Calculated properties

compound & system & method & remark & result \\
\hline
pristine Ru(0001) & inhibitor layer of isopropanol (bound by iPrOH → C3H7O* + ½ H2), 1.57 nm² cell & rev-vdW-DF2//r²SCAN+rVV10 & r2SCAN+rVV10 missed its lab check on layers' densities and losses & coverage-dependent reaction energy per added molecule (3.8 to 4.4 molecules per nm²) -0.10 eV \\
a-HfO$_2$ (6.7 OH/nm²) & inhibitor layer of diethyl sulfide (bound by Et2S → Et2S*), 1.19 nm² cell & optB88-vdW//r²SCAN+rVV10 & r2SCAN+rVV10 missed its lab check on layers' densities and losses; one patch of a glass that a learned potential made; this layer may not form & coverage-dependent reaction energy per added molecule (0 to 0.8 molecules per nm²) -1.27 eV; coverage-dependent reaction energy per added molecule (0.8 to 1.7 molecules per nm²) -0.78 eV; coverage-dependent reaction energy per added molecule (1.7 to 2.5 molecules per nm²) -0.91 eV \\